Computed values

At the r²SCAN+SOC level, the (110) facet of Au2 Nb3 (I4/mmm, tetragonal) (9.5 Å slab) (remark: doubtful: it includes the strain energy of another functional's geometry) shows a γ_surf of 1.83 J/m^2.
According to hybrid DFT (HSE06), a neutral Pt-site vacancy (next to 8 Pt and 4 Sb) in Cr1 Pt6 Sb1 (P4/mmm, tetragonal) (32-atom supercell) has a DOS within ~0.4 eV of E_F of 0.438 states/eV per atom, an electron spin polarization in an energy window around E_F of 4.51 %, a net magnetic moment of the simulation cell (spin only) of 18.07 μB and a maximum site-projected spin moment of 3.487 μB.
At the DFT (PBEsol) level, the (100) facet of F6 Na1 Pd1 Tl2 (I4/mmm, tetragonal) (8.9 Å slab) shows a work function of 5.31 eV.
At the hybrid DFT (HSE06) level, a Cl substitutional on S (site 2 of 4) in Hg3 S7 Zn4 (I-4m2, tetragonal) (1 of 14 replaced) (remark: doubtful: it includes the strain energy of another functional's geometry) shows a substitution energy of 0.86 eV.
According to hybrid DFT (HSE06), Ni substituting for Ir (site 3 of 4) in V2IrCoGe2 (Pm) (1 in 8) has a theoretical largest gap near E_F of 1.156 eV and a theoretical energy separation between the highest filled and lowest empty states of 0.000 eV.
According to DFT-LDA, the (100) facet of Ag1 In1 (P21/m, monoclinic) (9.7 Å slab) (remark: doubtful) has a DOS within ~0.2 eV of E_F of 0.340 states/eV per atom.
According to SCAN+rVV10, Bi1 Cs4 O5 Sb1 (Cm, monoclinic) (remark: doubtful: it includes the strain energy of another functional's geometry) has a ΔE_mix vs. Cm Cs4Sb2O5 and Cm Cs4Bi2O5 of -3.223 meV per atom.
At the BEEF-vdW level, a neutral vanadium antisite on the Pd site (next to 8 Pd, 3 Pt and 1 V) in Pd6 Pt2 V1 (Fmmm, orthorhombic) (27-atom supercell) shows a DOS within ~0.4 eV of E_F of 1.029 states/eV per atom.
At the hybrid DFT (HSE06) level, As1 Br2 Ca4 P1 (P2/m, monoclinic) shows a theoretical largest gap near E_F of 2.225 eV and a theoretical energy separation between the highest filled and lowest empty states of 2.225 eV.
According to DFT (PBEsol), As substituting for S (8-fold site) in NpS2 (P4/nmm) (1 in 16) has a DOS within ~0.4 eV of E_F of 1.852 states/eV per atom, an electron spin polarization in an energy window around E_F of 89.89 %, a net magnetic moment of the simulation cell (spin only) of 28.93 μB and a maximum site-projected spin moment of 3.299 μB.
According to hybrid DFT (HSE06), an Al substitutional on Hg (site 2 of 2) in Hg2 S4 Si1 (I-4, tetragonal) (1 of 10 replaced) has a theoretical largest gap near E_F of 2.193 eV and a theoretical energy separation between the highest filled and lowest empty states of 0.000 eV.
At the hybrid DFT (HSE06) level, Nb1 P1 Ti2 (Cmcm, orthorhombic) shows a DOS within ~0.4 eV of E_F of 0.506 states/eV per atom, a G_VRH of 99.00 GPa, a Young's modulus (Voigt–Reuss–Hill average) of 251.8 GPa, a max. Γ phonon freq. (computed cell) of 426.1 cm⁻¹, a VRH Poisson's ratio of 0.271 and a longitudinal wave speed c_L in a polycrystal of 7.287 km s⁻¹.